- BH2I on the (321) surface of molybdenum: rev-vdW-DF2 (remark: this method missed its lab check on binding energies) harmonic free energy of adsorption at 10 Pa (200 °C) -2.09 eV, harmonic free energy of adsorption at 10 Pa (300 °C) -1.83 eV, harmonic free energy of adsorption at 10 Pa (400 °C) -1.57 eV
- HCOOH on the (10-15) surface of ruthenium: r2SCAN+rVV10//rev-vdW-DF2 (remark: the same calculation in rev-vdW-DF2 missed its lab check on binding energies; some starts fell apart, so it may be short-lived) harmonic free energy of adsorption at 10 Pa (200 °C) -0.33 eV, harmonic free energy of adsorption at 10 Pa (300 °C) -0.07 eV, harmonic free energy of adsorption at 10 Pa (400 °C) 0.19 eV